1. nickel palladium sulfide (NiPd2S6) (P2_1/c): r²SCAN+rVV10 magnetic moment per atom 0.00 μB per atom
2. rubidium beryllium fluoride (Rb2Be5F12) (C222): r²SCAN+rVV10 magnetic moment per atom 0.00 μB per atom
3. Sc2CrFeSi2 (P21/m): r²SCAN magnetic moment per atom 0.00 μB per atom
4. Ti6PtGe (Pm-3): PBEsol magnetic moment per atom 0.00 μB per atom
5. tantalum vanadium nitride (Ta2VN3) (P-62m): r²SCAN magnetic moment per atom 0.00 μB per atom
6. barium yttrium cobalt phosphide (BaYCo4P4) (P4/mmm): r²SCAN (remark: the magnetic order is undecided) magnetic moment per atom 0.30 μB per atom
7. lithium metagermanate (Li2GeO3) (C2/m): r²SCAN0 magnetic moment per atom 0.00 μB per atom
8. Na2GeP2 (Ibam): r²SCAN magnetic moment per atom 0.00 μB per atom
9. tetrasulfur dinitride (S4N2) (P4_2nm): r²SCAN+D4 magnetic moment per atom 0.00 μB per atom
10. LuSbO3 (Pnma): r²SCAN magnetic moment per atom 0.00 μB per atom
11. barium magnesium arsenide (BaMg2As2) (Pnma): r²SCAN magnetic moment per atom 0.00 μB per atom
12. TlGaF6 (R-3): r²SCAN magnetic moment per atom 0.00 μB per atom
13. AgGa2S3I (Cm): r²SCAN+rVV10 magnetic moment per atom 0.00 μB per atom
14. cesium metaborate (CsBO2) (R-3c): r²SCAN magnetic moment per atom 0.00 μB per atom
15. yttrium gold silicide (YAuSi) (P6_3mc): PBE magnetic moment per atom 0.00 μB per atom
16. CsAuCl2F (I4/mmm): PBE magnetic moment per atom 0.00 μB per atom